Computed values

## bixbyite In2O3 (Ia-3, No. 206), Mo-N pair (Mo_In–N_O), in its lowest form at each charge
DD-r2SCAN results
remark: not checked against measurements
charge-state +1 relaxation volume, Fermi level pinned to the valence band edge: -3.3 Å^3
relaxation volume ΔV_rel of the +1 charge state, Fermi energy at the conduction band edge: 2.4 Å^3

## cubic GaAs, Ga-Li pair (Ga_As–Li_i), in its lowest form at each charge
DFT (r2SCAN) results
defect relaxation volume for q = 0: 10.9 Å^3
lowest (most negative or least positive) strain derivative of the formation energy among defect orientations, (001) biaxial tension, q = 0: -73 meV/%
upper bound over defect orientations of the formation energy change per unit tensile biaxial strain in the (001) plane, defect charge 0: -48 meV/%
strain derivative of the defect formation energy for uniaxial stress along [110] (tensile strain positive), charge state 0, minimum over defect orientations: -49 meV/%
dE_f/dε for uniaxial stress ∥ [110] (ε > 0 in tension, q = 0, max. over orientations): 2 meV/%

## wurtzite GaN (P63mc), Sn on Ga's site next to interstitial H, in its lowest form at each charge
DFT (r2SCAN) results
remark: the pair may not be bound; not checked against measurements
charge-state +2 relaxation volume, Fermi level pinned to the valence band edge: 12.0 Å^3
relaxation volume ΔV_rel of the +2 charge state, Fermi energy at the conduction band edge: 23.4 Å^3
change in formation energy per unit tensile biaxial strain in the (001) plane for charge state +2 with the Fermi level at the valence band maximum: -273 meV/%
dE_f/dε for uniaxial stress ∥ [100] (ε > 0 in tension, q = +2, EF = E_VBM, min. over orientations): -123 meV/%
max. dE_f/dε over orientations (uniaxial stress ∥ [100], tensile ε > 0, q = +2, EF = E_VBM): -72 meV/%

## rutile GeO2 (P42/mnm), interstitial Br, in the lowest form on its migration path
hybrid DFT (HSE06) results
remark: not checked against measurements
charge-state +1 relaxation volume, Fermi level pinned to the valence band edge: 25.5 Å^3
relaxation volume ΔV_rel of the +1 charge state, Fermi energy at the conduction band edge: 34.0 Å^3

## beta-Ga2O3, Fe-H pair (Fe_Ga–H_i), in its lowest form at each charge
DFT (r2SCAN) results
remark: the pair may not be bound; not checked against measurements
charge-state +2 relaxation volume, Fermi level pinned to the valence band edge: 2.3 Å^3
relaxation volume ΔV_rel of the +2 charge state, Fermi energy at the conduction band edge: 16.7 Å^3

## 4H-SiC (P63mc), Ga on Si's site next to vanadium (V, which isn't a vacancy) on Si's site, in its lowest form at each charge
hybrid DFT (HSE06) results
remark: not checked against measurements
defect relaxation volume for q = 0: 6.1 Å^3
biaxial strain coefficient of the formation energy, (001) plane, tensile strain positive, charge state q = 0: -197 meV/%
strain derivative of the defect formation energy for uniaxial stress along [100] (tensile strain positive), charge state 0, minimum over defect orientations: -84 meV/%
dE_f/dε for uniaxial stress ∥ [100] (ε > 0 in tension, q = 0, max. over orientations): -75 meV/%

## rutile SnO2, interstitial Co atom, in the lowest form on its migration path
DFT-PBEsol results
remark: not checked against measurements
charge-state +3 relaxation volume, Fermi level pinned to the valence band edge: 6.5 Å^3
relaxation volume ΔV_rel of the +3 charge state, Fermi energy at the conduction band edge: 32.2 Å^3

## diamond cubic Si, Pd-H pair (Pd_Si–H_i), in its lowest form at each charge
hybrid DFT (HSE06) results
charge-state +1 relaxation volume, Fermi level pinned to the valence band edge: 0.9 Å^3
relaxation volume ΔV_rel of the +1 charge state, Fermi energy at the conduction band edge: -1.9 Å^3
(dE_f/dε_∥)_min over orientations, (001) biaxial strain, tension positive, q = +1, EF = E_VBM: -100 meV/%
largest (most positive) strain derivative of the formation energy among defect orientations, (001) biaxial tension, charge state +1, Fermi level at the valence band maximum: 39 meV/%
dE_f/dε for uniaxial stress ∥ [110] (ε > 0 in tension, q = +1, EF = E_VBM, min. over orientations): -135 meV/%
max. dE_f/dε over orientations (uniaxial stress ∥ [110], tensile ε > 0, q = +1, EF = E_VBM): 41 meV/%